Al<sub>2</sub>AsBi (P3m1, #156) by DFT (PBEsol) (remark: doubtful) => C<sub>44</sub> 22.04 GPa, Poisson's ratio from the Hill-averaged bulk and shear moduli 0.301, speed of sound (longitudinal, polycrystalline) 4.118 km/s, transverse acoustic velocity v<sub>T</sub> in polycrystalline form 2.197 km/s, Debye temperature (elastic) 243.1 K
Cu<sub>3</sub>Bi (Fm-3m, #225) by PW91 => calculated electronic band gap 0.00 eV